DFT results

Crystal; Space group; System; Theory; Remark; Result
Zn₃BeS₄; I-42m; Zn-on-Be antisite defect, growth conditions giving the lowest defect formation energy; r2SCAN with HSE06 band edges; -; "E_form at the VBM (q = +2) 0.99 eV; E_form at the VBM (q = 0) 0.05 eV; E_form at the VBM (q = -2) 8.38 eV"
LaSiBO₅; P3₁; Si-on-B antisite defect; r2SCAN with HSE06 band edges; -; "E(+/−) - E_VBM 5.09 eV; E_CBM - E(+/−) 2.08 eV"
chalcopyrite CdGeP2; I-42d; In on Cd's site, in the growth that favours it most; r2SCAN with HSE06 band edges; -; formation energy (EF = Eg/2) 0.19 eV
Mn₃(AsO₄)₂; P2₁/c; (10-4) facet, terminated by a half layer of O over a half layer of O and O, from the bulk band edges; HSE06; -; electron affinity (EA) 4.23 eV
Rb3Cr(OH)6; R-3c; (10-14) surface, ending in H over Rb0.5OH2 (out of RbO2H2), Rb0.5O (out of RbO2H2), O and RbCr, from the bulk band edges; r2SCAN+U; -; ionization potential 3.57 eV
Sr₂P₂S₆; P2₁/c; Sr vacancy; r2SCAN with HSE06 band edges; further charges may be stable; "E(+/2−) - E_VBM 0.75 eV; E_CBM - E(+/2−) 3.52 eV"
CuRe₂O₈; P-1; -; r2SCAN+rVV10; -; E_form -1.54 eV/atom
Ag₂GaAlTe₄; I-4; Mg dopant on a Ga site; r2SCAN+rVV10 with HSE06 band edges; -; "E(0/−) - E_VBM 0.05 eV; E_CBM - E(0/−) 1.59 eV"